Mg$_{2}$Sr$_{13}$ (P$\bar{1}$, #2) was studied in r2SCAN, where its 24 component of the elastic stiffness tensor in Voigt notation equals 0.1 GPa, its 25 component of the elastic stiffness tensor in Voigt notation equals 1.5 GPa, its 26 component of the elastic stiffness tensor in Voigt notation equals -0.2 GPa, its 34 component of the elastic stiffness tensor in Voigt notation equals 1.2 GPa, its 35 component of the elastic stiffness tensor in Voigt notation equals -5.5 GPa and its 36 component of the elastic stiffness tensor in Voigt notation equals 0.6 GPa.

AlCuFeO$_{4}$ (P4$_{1}$22, #91) was studied in r2SCAN+U, where its zz component of the Al electric-field-gradient tensor in its principal axis system equals 0.51 ×10²¹ V/m², its aluminum electric field gradient (EFG) asymmetry parameter equals 0.96, its magnitude of the Al quadrupole coupling constant equals 1.80 MHz and its maximum aluminum nuclear quadrupole resonance (NQR) frequency equals 0.478 MHz.

MgZnS2 (I-42d) was studied in r2SCAN, where its shear modulus μ equals 26.7 GPa, its Young modulus equals 70.7 GPa, its Poisson ratio (ν) equals 0.33, its D$_{calc}$ equals 3.03 g/cm^3, its bulk modulus (K) equals 68.3 GPa and its A^U equals 1.1.

Na2S2O6 (P-31m) was studied in r2SCAN+SOC, where its r2SCAN+SOC band gap equals 5.53 eV.

Within r2SCAN, Rh$_{4}$Sc$_{5}$Y (P4/mmm, #123) is found to have a zz component of the Y electric-field-gradient tensor in its principal axis system of -9.44 ×10²¹ V/m² and an yttrium electric field gradient (EFG) asymmetry parameter of 0.00.

RuIr5Ga4 (P4/mmm) was studied in r2SCAN, where its L* (CIELAB colour) equals 80, its CIELAB red-green coordinate a* equals 2, its b* coordinate in CIELAB colour space equals 7 and its CIE 1976 a,b chroma equals 7.

Within r2SCAN, RhSrTi (P4/nmm, #129) is found to have a volume-specific absorption cross-section σ$_{abs}$/V of a small sphere in H₂O (400–700 nm) of 19 μm²/μm³ and a volume-specific absorption cross-section σ$_{abs}$/V of a small sphere in H₂O (700–1350 nm) of 6.2 μm²/μm³.

Within r2SCAN, Co$_{3}$Ir$_{3}$Ru (P6$_{3}$/m, #176) is found to have a heat of formation of 0.08 eV atom⁻¹.

Ge$_{2}$SnSr$_{2}$ (P4/mbm, #127) was studied in r2SCAN, where its ⟨V$_{Bader}$⟩(Sr) equals 20.2 Å^3, its ⟨V$_{Bader}$⟩(Sn) equals 36.7 Å^3 and its ⟨V$_{Bader}$⟩(Ge) equals 30.9 Å^3.

Within r2SCAN, Au$_{4}$GeIn (C2/m, #12) is found to have a Ge 4s electron count per atom (filled states) of 1.6, an occupied Ge 4s band centre relative to E$_{F}$ of -8.61 eV, a Ge 4p electron count per atom (filled states) of 2.8 and an occupied Ge 4p band centre relative to E$_{F}$ of -4.08 eV.

Within r2SCAN+U, CeO$_{6}$U$_{2}$ (Immm, #71) is found to have a Re ε$_{r}$ at 633 nm wavelength of 4.6 and an ε$_{2}$ at 633 nm of 0.92.

Within r2SCAN+rVV10, BaCr$_{2}$Se$_{4}$ (Pmmn, #59) is found to have a splitting between the top valence band and the next same-spin band of 0.01 eV.

Ca4Pd3Au (Pmm2) was studied in r2SCAN (remark: metallic, and in good metals electrons carry most of the heat), where its K/μ equals 2.32, its longitudinal sound velocity v$_{L}$ equals 3.78 km s⁻¹, its S-wave velocity V$_{S}$ equals 1.98 km s⁻¹, its mean sound velocity v$_{m}$ equals 2.21 km s⁻¹, its Debye temperature equals 229 K and its minimum lattice thermal conductivity κ$_{min}$ equals 0.52 W/m·K.

CaPt$_{2}$Y (P4/mmm, #123) was studied in r2SCAN, where its ⟨V$_{Bader}$⟩(Ca) equals 13.1 Å^3, its ⟨V$_{Bader}$⟩(Y) equals 13.9 Å^3 and its ⟨V$_{Bader}$⟩(Pt) equals 28.8 Å^3.

RhTa3S6 (P6322) was studied in r2SCAN, where its 450 nm reflectance equals 34 %, its 550 nm reflectance equals 30 %, its 633 nm reflectance equals 30 % and its 650 nm reflectance equals 32 %.

Within r2SCAN, raspite-type O$_{4}$PbW is found to have a heat of formation of -2.08 eV atom⁻¹. Experimentally, O4PbW (I41/a) has a formation enthalpy of -1122 kJ/mol (298 K).

BrCeCu$_{6}$O$_{8}$ (Fm$\bar{3}$m, #225) was studied in r2SCAN, where its Ce 5d electron count per atom (filled states) equals 1.3, its occupied Ce 5d band centre relative to E$_{F}$ equals -4.92 eV, its Ce 4f electron count per atom (filled states) equals 0.9, its occupied Ce 4f band centre relative to E$_{F}$ equals -2.29 eV, its Cu 3d electron count per atom (filled states) equals 9.2 and its occupied Cu 3d band centre relative to E$_{F}$ equals -2.85 eV.

Rh$_{2}$ScY (Fm$\bar{3}$m, #225) was studied in r2SCAN, where its ⟨V$_{Bader}$⟩(Y) equals 13.7 Å^3, its ⟨V$_{Bader}$⟩(Sc) equals 10.8 Å^3 and its ⟨V$_{Bader}$⟩(Rh) equals 24.2 Å^3.

Ga$_{2}$Mn$_{3}$Zn (P4/mmm, #123) was studied in r2SCAN, where its 11 component of the elastic stiffness tensor in Voigt notation equals 156 GPa, its 12 component of the elastic stiffness tensor in Voigt notation equals 36.6 GPa, its 13 component of the elastic stiffness tensor in Voigt notation equals 76.4 GPa, its 33 component of the elastic stiffness tensor in Voigt notation equals 120 GPa, its 44 component of the elastic stiffness tensor in Voigt notation equals 81.6 GPa and its 66 component of the elastic stiffness tensor in Voigt notation equals 70.4 GPa.

AlCrRuTi (F$\bar{4}$3m, #216) was studied in r2SCAN, where its heat of formation equals -0.61 eV atom⁻¹.

Within r2SCAN, BaGe$_{2}$Zn$_{6}$ (P4/mmm, #123) is found to have an imaginary part of the interband dielectric function at 0.5 eV of 55, an imaginary part of the interband dielectric function at 0.75 eV of 45, an imaginary part of the interband dielectric function at 1 eV of 24, an imaginary part of the interband dielectric function at 1.25 eV of 27, an imaginary part of the interband dielectric function at 1.5 eV of 26 and an imaginary part of the interband dielectric function at 2 eV of 28.

Mg2Ag2Al (Immm) was studied in r2SCAN, where its worst-axis ρ$_{0λ}$ equals 18.1 ×10⁻¹⁶ Ω m².

Within r2SCAN, AlSnZr$_{2}$ (P2$_{1}$/m, #11) is found to have a Bader partial charge averaged over Zr sites of 1.19 e, a Bader partial charge averaged over Al sites of -0.52 e and a Bader partial charge averaged over Sn sites of -1.86 e.

Within r2SCAN, C$_{3}$Ti$_{2}$Zr (P$\bar{3}$m1, #164) is found to have a bulk modulus of 247 GPa.

Cs2RbMn2F7 (I4/mmm) was studied in r2SCAN+U, where its hull distance equals 1 meV atom⁻¹ and its D$_{calc}$ equals 4.61 g/cm^3.

sillenite-type Bi$_{12}$O$_{20}$Ti was studied in r2SCAN, where its Bader partial charge averaged over Bi sites equals 1.89 e, its Bader partial charge averaged over Ti sites equals 2.18 e and its Bader partial charge averaged over O sites equals -1.24 e.

Y2MnC4 (P-1) was studied in r2SCAN, where its cell volume per atom equals 13.3 Å^3/atom.

InZnZr$_{4}$ (C2/m, #12) was studied in r2SCAN, where its plasma frequency equals 3.31 eV, its v$_{F}$,rms equals 3.54 ×10⁵ m/s, its ρλ equals 17.0 ×10⁻¹⁶ Ω m², its plasma frequency along the direction where it is lowest equals 2.45 eV, its max. plasma freq. equals 3.94 eV and its ρλ along the most favorable axis equals 12.5 ×10⁻¹⁶ Ω m².

GeMg$_{8}$Pt$_{2}$ (C2/m, #12) was studied in r2SCAN, where its plasma frequency equals 4.77 eV, its v$_{F}$,rms equals 7.43 ×10⁵ m/s, its ρλ equals 16.8 ×10⁻¹⁶ Ω m², its plasma frequency along the direction where it is lowest equals 4.28 eV, its max. plasma freq. equals 5.48 eV and its ρλ along the most favorable axis equals 12.5 ×10⁻¹⁶ Ω m².

Within r2SCAN+rVV10, Cs3In2P3 (P21/m) is found to have a cell volume per atom of 33.0 Å^3/atom.

Nb3ZnC2 (P63/mmc) was studied in r2SCAN, where its shear modulus μ equals 125 GPa, its Young modulus equals 309 GPa, its Poisson ratio (ν) equals 0.24, its D$_{calc}$ equals 7.56 g/cm^3, its bulk modulus (K) equals 193 GPa and its A^U equals 0.18.

Within r2SCAN+rVV10, C$_{26}$H$_{24}$CdF$_{2}$N$_{8}$O$_{10}$ (P$\bar{1}$, #2) is found to have an electron effective mass m* of 37.00 m_e.